Computed values

[HSE06+BSE] CSe2 (space group P4_2/mnm), external pressure of 1 GPa: lowest direct exciton binding energy = 1.261 eV, E_opt (first bright exciton) = 1.691 eV
[HSE06+BSE] C2Cl3N (space group P2_1/c), external pressure of 1.5 GPa: lowest direct exciton binding energy = 1.829 eV, index of refraction at 589 nm (excitons included) = 1.857